Calculations on Co (space group P6$_{3}$/mmc, hexagonal) (compressive loading in the [10$\bar{1}$0] direction, uniaxial stress state) with PBEsol yield a dilatation ΔV/V$_{0}$ at an applied compressive strain of 9% of -1.7 %, a dilatation ΔV/V$_{0}$ at an applied compressive strain of 9.2% of -1.6 %, a dilatation ΔV/V$_{0}$ at an applied compressive strain of 9.5% of -1.4 % and a dilatation ΔV/V$_{0}$ at an applied compressive strain of 10% of -0.2 %.
Calculations on GaN (space group P6$_{3}$mc, hexagonal) (hexagonal wurtzite, hydrostatic pressure held at 4 GPa, shear in the (0001)[1$\bar{1}$00] system, other stresses kept at their hydrostatic values, stress and strain zeroed after pressurization) with r2SCAN yield a relative volume change at 1.4% shear strain of 0.0 %, a relative volume change at 3.5% shear strain of 0.0 %, a relative volume change at 7% shear strain of -0.1 %, a relative volume change at 10.5% shear strain of -0.3 %, a relative volume change at 14% shear strain of -0.5 % and a relative volume change at 17.5% shear strain of -0.8 %.
With r2SCAN, we obtain for TaN (space group P$\bar{6}$m2, hexagonal) (WC-type structure, in hydrostatic tension) a volumetric strain at 0.8% mean normal strain of 2.4 %, a volumetric strain at 2% mean normal strain of 6.1 %, a volumetric strain at 4% mean normal strain of 12.5 %, a volumetric strain at 6% mean normal strain of 19.1 %, a volumetric strain at 8% mean normal strain of 26.0 % and a volumetric strain at 10% mean normal strain of 33.1 %.
With r2SCAN, we obtain for an ordered alloy with In substituting for 1 of 8 Al atoms in AlN (space group P6$_{3}$mc, hexagonal) (hexagonal wurtzite, P3m1-symmetric Al$_{7}$InN$_{8}$ cell with no net charge, stretched along [0001], free of lateral and shear stress) a relative change in volume ΔV/V$_{0}$ under 14% tensile strain of 10.5 % and a relative change in volume ΔV/V$_{0}$ under 15% tensile strain of 11.6 %.
Calculations on SiC (space group P6$_{3}$mc, hexagonal) (4H, relaxed (pure) shear in the (10$\bar{1}$0)[0001] system) with r2SCAN yield a relative volume change at 1.4% shear strain of 0.0 %, a relative volume change at 3.5% shear strain of 0.0 %, a relative volume change at 7% shear strain of 0.0 %, a relative volume change at 10.5% shear strain of -0.1 %, a relative volume change at 14% shear strain of -0.1 % and a relative volume change at 17.5% shear strain of -0.2 %.
Calculations on Si (space group Fd$\bar{3}$m, cubic) (uniaxial tension along [100] superimposed on a constant hydrostatic pressure of 8 GPa, other stress components relaxed, stress and strain relative to the hydrostatic state) with r2SCAN (remark: past the first instability in r2SCAN) yield a relative change in volume ΔV/V$_{0}$ under 22.5% tensile strain of 9.6 %, a relative change in volume ΔV/V$_{0}$ under 23.8% tensile strain of 9.2 %, a relative change in volume ΔV/V$_{0}$ under 25% tensile strain of 8.8 %, a relative change in volume ΔV/V$_{0}$ under 26.2% tensile strain of 7.8 % and a relative change in volume ΔV/V$_{0}$ under 27.5% tensile strain of 6.7 %.
With r2SCAN, we obtain for Al2O3 (space group R-3c) (corundum-type structure, in compression along [0001], other stresses relaxed) a dilatation ΔV/V$_{0}$ at an applied compressive strain of 0.8% of -0.5 %, a dilatation ΔV/V$_{0}$ at an applied compressive strain of 2% of -1.2 %, a dilatation ΔV/V$_{0}$ at an applied compressive strain of 4% of -2.4 %, a dilatation ΔV/V$_{0}$ at an applied compressive strain of 6% of -3.6 %, a dilatation ΔV/V$_{0}$ at an applied compressive strain of 8% of -4.7 % and a dilatation ΔV/V$_{0}$ at an applied compressive strain of 10% of -5.8 %.
With r2SCAN, we obtain for W (space group Im-3m) (under a constant hydrostatic pressure of 8 GPa, in tension along [111], other stresses relaxed, stress and strain counted from the hydrostatic state) a relative change in volume ΔV/V$_{0}$ under 15% tensile strain of 6.0 %, a relative change in volume ΔV/V$_{0}$ under 17.5% tensile strain of 7.2 %, a relative change in volume ΔV/V$_{0}$ under 20% tensile strain of 8.3 %, a relative change in volume ΔV/V$_{0}$ under 22.5% tensile strain of 9.4 %, a relative change in volume ΔV/V$_{0}$ under 25% tensile strain of 10.4 % and a relative change in volume ΔV/V$_{0}$ under 27.5% tensile strain of 11.1 %.
With r2SCAN, we obtain for ZrN (space group Fm$\bar{3}$m, cubic) ([100] tensile deformation with full transverse and shear relaxation) a relative change in volume ΔV/V$_{0}$ under 1% tensile strain of 0.6 %, a relative change in volume ΔV/V$_{0}$ under 2.5% tensile strain of 1.6 %, a relative change in volume ΔV/V$_{0}$ under 5% tensile strain of 3.4 % and a relative change in volume ΔV/V$_{0}$ under 7.5% tensile strain of 5.1 %.
With r2SCAN, we obtain for Ge (space group Fd$\bar{3}$m, cubic) (pure shear stress on the (001) plane in the [110] direction) a relative volume change at 1.4% shear strain of 0.0 %, a relative volume change at 3.5% shear strain of 0.0 %, a relative volume change at 7% shear strain of 0.2 %, a relative volume change at 10.5% shear strain of 0.5 %, a relative volume change at 14% shear strain of 0.7 % and a relative volume change at 17.5% shear strain of 1.0 %.
With r2SCAN, we obtain for ZrB$_{2}$ (space group P6/mmm, hexagonal) (AlB$_{2}$-type, (10$\bar{1}$0)[0001] shear, other stress components relaxed) a relative volume change at 21% shear strain of 4.4 %, a relative volume change at 24.5% shear strain of 6.0 %, a relative volume change at 26.2% shear strain of 7.2 % and a relative volume change at 27.1% shear strain of 7.9 %.
With r2SCAN, we obtain for CoSi$_{2}$ (space group Fm$\bar{3}$m, cubic) (fluorite-type structure, in uniaxial strain normal to (100), lateral lattice held) (remark: run without spin, though a magnetic state lies lower at the highest stress) a relative change in volume ΔV/V$_{0}$ under 18% tensile strain of 18.0 %, a relative change in volume ΔV/V$_{0}$ under 21% tensile strain of 21.0 % and a relative change in volume ΔV/V$_{0}$ under 24% tensile strain of 24.0 %.
Calculations on Ga$_{2}$O$_{3}$ (space group C2/m, monoclinic) (β-Ga2O3 type, a > c > b, monoclinic angle 104°, [101] tension, other stress components relaxed) with r2SCAN yield a relative change in volume ΔV/V$_{0}$ under 1% tensile strain of 0.3 %, a relative change in volume ΔV/V$_{0}$ under 2.5% tensile strain of 0.8 %, a relative change in volume ΔV/V$_{0}$ under 5% tensile strain of 1.6 %, a relative change in volume ΔV/V$_{0}$ under 7.5% tensile strain of 2.5 %, a relative change in volume ΔV/V$_{0}$ under 8.8% tensile strain of 3.0 % and a relative change in volume ΔV/V$_{0}$ under 10% tensile strain of 3.7 %.
With r2SCAN, we obtain for ZnO (space group P63mc) (wurtzite structure, in shear on (11-22) along [11-2-3], other stresses relaxed) a relative volume change at 17.5% shear strain of -2.1 %, a relative volume change at 18.4% shear strain of -2.4 %, a relative volume change at 19.2% shear strain of -2.9 % and a relative volume change at 21% shear strain of -4.5 %.
Calculations on BaTiO$_{3}$ (space group P4mm, tetragonal) (tetragonal perovskite structure, in tension along [001], other stresses relaxed) with r2SCAN (remark: in r2SCAN the structure is unstable, or nearly so, even before it's strained) yield a relative change in volume ΔV/V$_{0}$ under 9.4% tensile strain of 5.4 %, a relative change in volume ΔV/V$_{0}$ under 10% tensile strain of 5.8 %, a relative change in volume ΔV/V$_{0}$ under 10.6% tensile strain of 6.1 %, a relative change in volume ΔV/V$_{0}$ under 11.2% tensile strain of 6.5 % and a relative change in volume ΔV/V$_{0}$ under 11.9% tensile strain of 6.8 %.
Calculations on SiO$_{2}$ (space group P3$_{1}$21, trigonal) (low-quartz structure, shear plane (01$\bar{1}$1), shear direction [$\bar{1}$2$\bar{1}$$\bar{3}$], all other stresses zero) with r2SCAN (remark: the indices depend on the axes' setting, which may be turned 180° about c from the usual one) yield a relative volume change at 21% shear strain of -1.5 %, a relative volume change at 24.5% shear strain of -2.6 %, a relative volume change at 28% shear strain of -3.5 %, a relative volume change at 31.5% shear strain of -4.3 %, a relative volume change at 35% shear strain of -5.1 % and a relative volume change at 38.5% shear strain of -5.7 %.